Computed values

| crystal | case | functional | relative energy of the fluorite phase in the random-phase approximation [meV atom⁻¹] | abs(E − E_fluorite) in the RPA [meV atom⁻¹] |
|---|---|---|---|---|
| rutile-type MnF₂ | type: fluorite | the RPA on a second structure type (on r²SCAN's orbitals) | 25 | 25 |